Calculated properties

Crystal	Space group	System	Theory	N(E) within ~0.2 eV of EF [states/eV per atom]
FeB-type TiSi	Pnma	(001) surface, 10.0 Å film	GGA-PBE	0.873
RhRu₂	C2/m, no. 12	-	BLYP	0.993